First-principles data

| Formula | System | Method | Remark | Apparent activation barrier, referenced to the gas-phase reactant [eV] |
|---|---|---|---|---|
| the reaction HCHO* → CH2* + O* on Mo(110) precovered with 6.2 Br per nm² | 1.12 nm² cell | optB88-vdW//rev-vdW-DF2 | the same calculation in rev-vdW-DF2 missed its lab check on clean surfaces' barriers; any barrier to entering the layer is left out | -1.42 |
| reaction Ru(cymene)(tmm)* → Ru(CH2C(CH)CH2)(cymene)* + H* on Ru(0001) precovered with 5.0 O per nm² | 1.59 nm² cell, cymene: p-cymene, tmm: trimethylenemethane | r2SCAN+rVV10//rev-vdW-DF2 | the same calculation in rev-vdW-DF2 missed its lab check on clean surfaces' barriers; the barrier may be too low, as DFT didn't follow the whole path; any barrier to entering the layer is left out | -1.31 |